compound  space group  system  observed  theory  remark  result
cesium telluride (Cs<sub>2</sub>Te<sub>2</sub>)  Pbam  -  -  r2SCAN+rVV10 and r2SCAN  -  electron polaron mass 2.2 m₀
zinc sulfide  P3m1  holes  -  r2SCAN with spin–orbit coupling  -  600 K Seebeck coefficient when doped to 1e+18 carriers per cubic centimeter 669 uV/K; 600 K Seebeck coefficient when doped to 1e+19 carriers per cubic centimeter 472 uV/K; 600 K Seebeck coefficient when doped to 1e+20 carriers per cubic centimeter 279 uV/K
Rh-Pt-Zn compound RhPt<sub>6</sub>Zn  P4/mmm  -  -  r2SCAN with spin–orbit coupling  -  magnetocrystalline anisotropy energy per unit volume 1.21 MJ/m³; MCA energy 0.90 meV per magnetic atom; anisotropy field B<sub>a</sub> 12 T; magnetic hardness parameter √(K/(μ₀M_s²)) 5.05
ZnWO<sub>3</sub>F<sub>2</sub>  Cmcm  Cl<sub>O</sub>, site 8f at 0 0.16 0.11  -  r2SCAN with HSE06 band edges  -  E<sub>CBM</sub> - E(0/1+) 1.09 eV; E<sub>CBM</sub> - E(1-/0) 0.02 eV
BaSr<sub>2</sub>GaO<sub>4</sub>F  I4/mcm  Cl<sub>O</sub>, in the growth that favours it most  -  r2SCAN with HSE06 band edges  -  defect formation energy at the valence band maximum (q = +1) -1.32 eV
ordered PbZr<sub>0.5</sub>Ti<sub>0.5</sub>O<sub>3</sub>  R3m  W<sub>Ti</sub>  -  r2SCAN with HSE06 band edges  -  E(1+/2+) - E<sub>VBM</sub> 3.08 eV; E<sub>CBM</sub> - E(1+/2+) 0.80 eV; E(0/1+) - E<sub>VBM</sub> 3.34 eV; E<sub>CBM</sub> - E(0/1+) 0.54 eV; E(1-/0) - E<sub>VBM</sub> 3.43 eV; E<sub>CBM</sub> - E(1-/0) 0.46 eV
strontium lead manganese bromide (SrPbMnBr<sub>6</sub>)  P-31c  -  -  r2SCAN with spin–orbit coupling  -  orbital moment μ<sub>L</sub> of Mn for spins parallel to the c axis 0.013 μ_B; μ<sub>orb</sub> of Mn (spins ∥ [1 −1 0]) 0.013 μ_B
NbOF3  Cmcm  interstitial H, in the growth that favours it most  -  r2SCAN+rVV10 with HSE06 band edges  -  ΔH<sub>f</sub> (E<sub>F</sub> = E<sub>VBM</sub> + E<sub>g</sub>/2) -1.04 eV
MgVP<sub>2</sub>O<sub>7</sub>  C2  -  -  r2SCAN with spin–orbit coupling  -  V orbital moment for magnetization along [0.02 0 1] -0.029 μ_B
Hf<sub>2</sub>(CN<sub>2</sub>)N<sub>2</sub>  P-3m1  Cu<sub>i</sub>  -  r2SCAN with HSE06 band edges  -  unpaired-electron count n<sub>unp</sub> at a net charge of +3 2; unpaired-electron count n<sub>unp</sub> at a net charge of +1 0.00; unpaired-electron count n<sub>unp</sub> at a net charge of -1 0.00
cesium potassium gold arsenide (CsK<sub>4</sub>AuAs<sub>2</sub>)  P6<sub>3</sub>/mmc  -  -  r2SCAN+rVV10  -  unsigned quadrupole coupling constant (QCC) of Au 784 MHz; highest Au NQR frequency 392 MHz
Pn-3m cuprous oxide (111)/R3m Sb<sub>2</sub>TeSe<sub>2</sub> (0001)  -  -  -  r2SCAN+rVV10  -  interfacial dipole shift 0.61 eV
rutile tin dioxide  P4<sub>2</sub>/mnm  Sb<sub>Sn</sub>  SnO2 (P42/mnm): defect level below the conduction band 35 meV (for Sb, donor)  r2SCAN with HSE06 band edges  further charges may be stable  E(0/1+) - E<sub>VBM</sub> 2.81 eV
ε-indium monoselenide  -  electrons  -  r2SCAN with spin–orbit coupling  -  maximum S²σ/τ at 900 K 12 ×10¹⁰ W/(m K² s)
La<sub>3</sub>CuGeS<sub>7</sub>  P6<sub>3</sub>  -  -  r2SCAN with spin–orbit coupling  -  intrinsic S at T = 900 K (DOS scattering model) -1024 uV/K
Sc6Ir2O  P21/c  -  -  DFT (r2SCAN)  -  V<sub>zz</sub> at the Ir nucleus -19.0 ×10²¹ V/m²; EFG asymmetry parameter η at the Ir site 0.68; unsigned quadrupole coupling constant (QCC) of Ir 375 MHz; highest Ir NQR frequency 201 MHz
a-Ga–Te (10 at.% Ga and 90 at.% Te)  -  -  -  r2SCAN with HSE06's shift  -  theoretical Tauc optical gap 0.733 eV
NiPdPtZn  I-4m2  -  -  r2SCAN with spin–orbit coupling  -  magnetocrystalline anisotropy energy per unit volume 1.46 MJ/m³; MCA energy 0.50 meV per magnetic atom; anisotropy field B<sub>a</sub> 12 T; magnetic hardness parameter √(K/(μ₀M_s²)) 4.60; theoretical limit of the magnetic energy product (BH)_max 17 kJ/m³
MgSb<sub>4</sub>Te<sub>7</sub>  P-3m1  holes  -  r2SCAN with spin–orbit coupling  The undoped crystal's own electrons and holes change the coefficient by 10 μV/K or more up to 10¹⁸ per cm³ at 300 K, up to 10¹⁹ at 600 K and up to 10²⁰ at 900 K, and the second set's often at heavier doping and lower temperature too. Those values, of which some even have their sign reversed, hang on the gap, and on giving electrons and holes the same relaxation time. r2SCAN can close a real gap. HSE06 gives these bands a gap of 0.12 eV  maximum S²σ/τ at 300 K 2.7 ×10¹⁰ W/(m K² s); maximum S²σ/τ at 600 K 7.5 ×10¹⁰ W/(m K² s); maximum S²σ/τ at 900 K 19 ×10¹⁰ W/(m K² s)
a-Si–N–O (40 at.% Si, 40 at.% N and 20 at.% O)  -  holes trapped by the film itself, mean over sites  -  hybrid DFT (HSE06)  this method failed its lab check in oxides; a learned potential made the glass; often metastable  E(1+/2+) - E<sub>VBM</sub> -0.50 eV; E(0/2+) - E<sub>VBM</sub> -0.02 eV; E<sub>CBM</sub> - E(0/2+) 4.80 eV
VWPt2  Cmmm, No. 65  -  -  DFT (r2SCAN)  -  Weiss constant θ -5.6 K; minimum spin-wave velocity 39 km/s
cesium manganese iodide (Cs<sub>2</sub>MnI<sub>6</sub>)  Fm-3m  -  -  DFT (r2SCAN)  -  T<sub>C</sub> 132 K; spin-wave stiffness constant D 314 meV Å²; exchange stiffness coefficient 1.1 pJ/m
strontium gold germanide (SrAu<sub>6</sub>Ge)  R-3m  -  -  DFT (r2SCAN)  -  unsigned quadrupole coupling constant (QCC) of Au 213 MHz; highest Au NQR frequency 107 MHz
Sr4Ir2In3  C2/m  193Ir Mössbauer spectrum  -  DFT (r2SCAN)  -  ΔE<sub>Q</sub>(Ir) 2.91 mm/s; V<sub>zz</sub> at the Ir nucleus 17.4 ×10²¹ V/m²; EFG asymmetry parameter η at the Ir site 0.72
Ca-Ir-Zn compound Ca<sub>2</sub>IrZn<sub>6</sub>  P-3m1  -  -  DFT (r2SCAN)  -  unsigned quadrupole coupling constant (QCC) of Ir 15.7 MHz; highest Ir NQR frequency 7.87 MHz
Sb<sub>2</sub>TeSe<sub>2</sub>  R-3m  electrons  -  HSE06 with spin–orbit coupling  -  300 K Seebeck coefficient when doped to 1e+19 carriers per cubic centimeter -188 uV/K
La<sub>4</sub>IrPS<sub>2</sub>  P2/m  193Ir Mössbauer spectrum  -  r2SCAN+rVV10  -  ΔE<sub>Q</sub>(Ir) 4.56 mm/s; V<sub>zz</sub> at the Ir nucleus 29.3 ×10²¹ V/m²; EFG asymmetry parameter η at the Ir site 0.20
hexagonal potassium hexafluoromanganate(IV)  -  -  -  r2SCAN+U  -  K root mean square displacement (1D RMSD) at 0 K 0.063 Å; Mn root mean square displacement (1D RMSD) at 0 K 0.043 Å; F root mean square displacement (1D RMSD) at 0 K 0.071 Å
Rh-Ir-Zn compound Rh<sub>2</sub>IrZn  Cm  193Ir Mössbauer spectrum  -  DFT (r2SCAN)  -  ΔE<sub>Q</sub>(Ir) -1.01 mm/s; V<sub>zz</sub> at the Ir nucleus -6.27 ×10²¹ V/m²; EFG asymmetry parameter η at the Ir site 0.52
Ti-Mn-Al compound Ti<sub>2</sub>Mn<sub>3</sub>Al  P6<sub>3</sub>/mmc  -  -  r2SCAN with spin–orbit coupling  -  magnetocrystalline anisotropy energy per unit volume 0.038 MJ/m³; MCA energy 0.0070 meV per magnetic atom
Fe-Ir compound FeIr  C2/m  -  -  r2SCAN with spin–orbit coupling  -  Ir orbital moment for magnetization along the b axis 0.009 μ_B; Fe orbital moment for magnetization along [0.22 0 1] 0.086 μ_B; Ir orbital moment for magnetization along [0.22 0 1] 0.000 μ_B
silver beryllium tin selenide (Ag<sub>2</sub>BeSnSe<sub>4</sub>)  I-4  Vac<sub>Se</sub>  -  hybrid DFT (HSE06)  further charges may be stable  E(0/1+) - E<sub>VBM</sub> 0.07 eV; E<sub>CBM</sub> - E(0/1+) 1.36 eV